1. ZrTaSeTe3 (P3m1, #156), +0.5% biaxial strain in the (0001) plane: vdW-DF3-opt2 average volume per atom 27 Å^3/atom
2. CaInCl3 (Cmcm, #63): TASK m_e* 1.46 m_0
3. Ba3P2O8 (R-3m), +4.5% shear strain between [1-100] and [11-20]: HSE06 calculated E_g^dir 7.051 eV
4. InNiF6 (R-3, #148), +3% uniaxial strain along [0001], other dimensions held: PET-OMat-S (machine-learned potential) minimum optical phonon frequency ω_min at the Γ point (imaginary modes negative) 114.8 cm⁻¹